DFT results

nickel silicide (NiSi), slab model of the (001) surface, about 9 Å thick, with Pd for the outermost Ni; PBEsol; vacuum work function 4.74 eV